{"compound": "LaNiSi", "space_group": "I4₁md, #109", "system": "r2SCAN structure", "method": "r2SCAN + Boltzmann transport with a constant mean free path", "remark": "this method missed its lab check", "apparent carrier concentration from the magnitude of the mean Hall coefficient at 295 K [×10²² cm⁻³]": 4.00, "Hall mobility per nm of mean free path at 295 K [cm²/(V s)]": 0.759}
{"compound": "PtHg₄", "space_group": "Im3̄m, #229", "system": "r2SCAN structure", "method": "HSE06 + Boltzmann transport with a constant mean free path", "remark": "the same calculation in r2SCAN missed its lab check", "apparent carrier concentration from the magnitude of the mean Hall coefficient at 295 K [×10²² cm⁻³]": 0.282, "Hall mobility per nm of mean free path at 295 K [cm²/(V s)]": 6.08}
{"compound": "hexagonal NbB₂", "system": "r2SCAN structure", "method": "PBEsol + Boltzmann transport with a constant mean free path", "remark": "the same calculation in r2SCAN missed its lab check", "apparent carrier concentration from the magnitude of the mean Hall coefficient at 295 K [×10²² cm⁻³]": 5.13, "Hall mobility per nm of mean free path at 295 K [cm²/(V s)]": 2.02}
{"compound": "YAu₂Si₂", "space_group": "I4/mmm, #139", "system": "r2SCAN structure", "method": "PBEsol + Boltzmann transport with a constant mean free path", "remark": "the same calculation in r2SCAN missed its lab check", "apparent carrier concentration from the magnitude of the mean Hall coefficient at 295 K [×10²² cm⁻³]": 1.91, "Hall mobility per nm of mean free path at 295 K [cm²/(V s)]": 1.96}